Task: estimate the r2SCAN with spin–orbit coupling result for Ba1 Li2 Mg2 Si2 (R-3m) (remark: The undoped crystal's own electrons and holes change the coefficient by 10 μV/K or more up to 10²⁰ per cm³ at 300 K, up to 10²⁰ at 600 K and up to 10²⁰ at 900 K, and the second set's often at heavier doping and lower temperature too. Those values, of which some even have their sign reversed, hang on the overlap, and on giving electrons and holes the same relaxation time. r2SCAN can close a real gap. HSE06 gives these bands no gap).
Answer: undoped carriers of each sign (300 K) 6.8e+19 per cm³, undoped carriers of each sign (600 K) 1.1e+20 per cm³ and undoped carriers of each sign (900 K) 1.7e+20 per cm³